Computed values

crystal & space group & system & method & remark & result \\
\hline
CaSeS & #9 & - & MACE-MPA-0 (machine-learned potential) & - & formation energy from the elements -1.3 eV atom⁻¹ \\
Ga2AlN3 & P3m1 & -1% biaxial strain in the (0001) plane & PBEsol & - & volume per atom 11 Å3/atom \\
FePdCsF5 & #74 & - & r2SCAN & - & total magnetic moment per atom 0.0 Bohr magnetons per atom \\
ordered TlCl0.5Br0.5 & #166 & - & PBEsol & - & B_0 22 GPa \\
ordered Si0.5Sn0.25Ge0.25 & #115 & - & LDA & - & formation energy from the elements 0.1 eV atom⁻¹ \\
cubic mercuric fluoride & - & at 2.5 GPa & PBE0@PBE & - & theoretical energy gap 3.7 eV \\
GaIn5N6 & #156 & (0001)-plane biaxial strain: +1.5% & PET-OMat-S (machine-learned potential) & - & volume per atom 16 Å3/atom \\
LiK5Se3 & #189 & at 2 GPa & r²SCANh & - & theoretical energy gap 2.4 eV \\
SiZr2GeO8 & P-4m2 & - & PBE & - & theoretical energy gap 1.4 eV \\
NbZrCN & #123 & -1.5% uniaxial deformation along [001] & CHGNet 0.3.0 (machine-learned potential) & - & lowest Γ-point phonon frequency excluding acoustic modes (imaginary reported as negative) 97.61 1/cm \\
GaBAsP & #160 & - & r²SCAN+rVV10 & - & direction-averaged hole mass m_h (harmonic mean) 0.220 m₀ \\
VMo3S8 & #25 & - & GFN1-xTB (tight binding) & doubtful: it relaxed to a cell whose proportions differ from the given one's by over 8% & volume per atom 17 Å3/atom \\
copper silver selenide & #129 & +1.5% uniaxial deformation along [110] & vdW-DF-C09 & doubtful & DOS within ~0.2 eV of E_F 0.083 states/eV per atom \\
CaAlGaSe4 & I-4 & - & PBEsol & - & volume per atom 25 Å3/atom \\
MoSeTe & - & sheet & LDA & doubtful & ionisation energy 4.4 eV \\
Ti2SnPb3O9 & #6 & - & PBEsol & - & formation energy from the elements -2.1 eV atom⁻¹ \\